First-principles data

triclinic La₆SnO₁₂ (space group P-1, triclinic) | r²SCAN | states at the Fermi level per eV per atom of its element (La 5d) 0.016 | states at the Fermi level per eV per atom of its element (La 4f) 0.020 | states at the Fermi level per eV per atom of its element (Sn 5s) 0.001 | states at the Fermi level per eV per atom of its element (Sn 5p) 0.002 | states at the Fermi level per eV per atom of its element (O 2p) 0.28
monoclinic NiPd₈Cu₂ (space group C2/m, monoclinic) | r²SCAN | states at the Fermi level per eV per atom of its element (Ni 3d) 0.76 | states at the Fermi level per eV per atom of its element (Pd 4d) 0.95 | states at the Fermi level per eV per atom of its element (Cu 3d) 0.31
triclinic K₂EuCuCl₆ (space group P-1, triclinic) | r2SCAN+U+rVV10 | states at the Fermi level per eV per atom of its element (Eu 5d) 0.032 | states at the Fermi level per eV per atom of its element (Eu 4f) 2.57 | states at the Fermi level per eV per atom of its element (Cu 3d) 0.85 | states at the Fermi level per eV per atom of its element (Cl 3p) 0.092
tetragonal CoNiPd₆ (space group P4/mmm, tetragonal) | r²SCAN | states at the Fermi level per eV per atom of its element (Co 3d) 0.70 | states at the Fermi level per eV per atom of its element (Ni 3d) 2.41 | states at the Fermi level per eV per atom of its element (Pd 4d) 0.87
tetragonal Ca₄GeP (space group P4/mmm, tetragonal) | r²SCAN | states at the Fermi level per eV per atom of its element (Ge 4s) 0.007 | states at the Fermi level per eV per atom of its element (P 3p) 0.024
orthorhombic RbCe₂S₄ (space group Pnma, orthorhombic) | r2SCAN+rVV10 | states at the Fermi level per eV per atom of its element (Ce 5d) 0.009 | states at the Fermi level per eV per atom of its element (Ce 4f) 5.29 | states at the Fermi level per eV per atom of its element (S 3p) 0.011
tetragonal Cs₂RbMnH₆ (space group I4/mmm, tetragonal) | r²SCAN | states at the Fermi level per eV per atom of its element (Mn 3d) 0.046 | states at the Fermi level per eV per atom of its element (H 1s) 0.015
tetragonal CoPd₃Pt₄ (space group I4/mmm, tetragonal) | r²SCAN | states at the Fermi level per eV per atom of its element (Co 3d) 0.69 | states at the Fermi level per eV per atom of its element (Pd 4d) 0.74 | states at the Fermi level per eV per atom of its element (Pt 5d) 0.89
tetragonal Sc₅Ni₂Bi (space group I4/mcm, tetragonal) | r²SCAN | states at the Fermi level per eV per atom of its element (Sc 3d) 0.99 | states at the Fermi level per eV per atom of its element (Ni 3d) 0.30 | states at the Fermi level per eV per atom of its element (Bi 6s) 0.012 | states at the Fermi level per eV per atom of its element (Bi 6p) 0.16
tetragonal Ba₂S (space group P4/nmm, tetragonal) | r2SCAN+rVV10 | states at the Fermi level per eV per atom of its element (Ba 5d) 0.69 | states at the Fermi level per eV per atom of its element (S 3p) 0.024
CePu2H8 (space group Immm) | r²SCAN | states at the Fermi level per eV per atom of its element (Ce 5d) 0.12 | states at the Fermi level per eV per atom of its element (Ce 4f) 0.12 | states at the Fermi level per eV per atom of its element (Pu 6d) 0.12 | states at the Fermi level per eV per atom of its element (Pu 5f) 1.18 | states at the Fermi level per eV per atom of its element (H 1s) 0.007
Co2Ni3Pt3 (space group Pmmm) | r²SCAN | states at the Fermi level per eV per atom of its element (Co 3d) 1.06 | states at the Fermi level per eV per atom of its element (Ni 3d) 0.83 | states at the Fermi level per eV per atom of its element (Pt 5d) 0.43
tetragonal Sr₆AgZn (space group I4/mmm, tetragonal) | r²SCAN | states at the Fermi level per eV per atom of its element (Sr 4d) 0.56 | states at the Fermi level per eV per atom of its element (Ag 4d) 0.033 | states at the Fermi level per eV per atom of its element (Zn 3d) 0.004
tetragonal Co₂NiAl (space group I-4m2, tetragonal) | r²SCAN | states at the Fermi level per eV per atom of its element (Co 3d) 0.91 | states at the Fermi level per eV per atom of its element (Ni 3d) 0.63 | states at the Fermi level per eV per atom of its element (Al 3p) 0.27
tetragonal FeRuAl₂ (space group I4/mmm, tetragonal) | r²SCAN | states at the Fermi level per eV per atom of its element (Fe 3d) 1.48 | states at the Fermi level per eV per atom of its element (Ru 4d) 0.78 | states at the Fermi level per eV per atom of its element (Al 3p) 0.12
orthorhombic Cr₃Ni₄Rh₄ (space group Immm, orthorhombic) | r²SCAN | states at the Fermi level per eV per atom of its element (Cr 3d) 0.83 | states at the Fermi level per eV per atom of its element (Ni 3d) 1.20 | states at the Fermi level per eV per atom of its element (Rh 4d) 0.76
monoclinic Ba₆RhO₂ (space group C2/m, monoclinic) | r2SCAN+rVV10 | states at the Fermi level per eV per atom of its element (Ba 5d) 0.45 | states at the Fermi level per eV per atom of its element (Rh 4d) 0.068 | states at the Fermi level per eV per atom of its element (O 2p) 0.028